Calculated properties

| Crystal | Symmetry | Case | Functional | Remark | Result |
|---|---|---|---|---|---|
| rhombohedral CoBO₃ | No. 167 | - | HSE06 | - | average volume per atom 7.7 Å³/atom |
| rhombohedral Gd₂O₃ | No. 167 | (011̄2) slab | r²SCAN | - | surface energy per unit area 1.07 J m-2 |
| orthorhombic GeO₂ | No. 31 | (031) slab | r²SCAN | may be polar | surface energy per unit area 1.28 J m-2 |
| rhombohedral Sc₃ON | No. 148 | (101̄0) slab | r²SCAN | - | workfunction 3.12 eV |